{"compound": "Ag3AuCu2Sn2", "space_group": "Pm", "system": "+3% biaxial strain in the (010) plane, other dimensions held", "method": "PBEsol", "remark": "doubtful", "energy relative to the unstrained cell [meV/atom]": 17.71}